r2SCAN with HSE06 band edges gives S on N's site in Al11O15N [P1] (in the growth that favours it most) (remark: further charges may be stable) a ΔH_f (E_F = E_VBM + E_g/2) of 1.79 eV.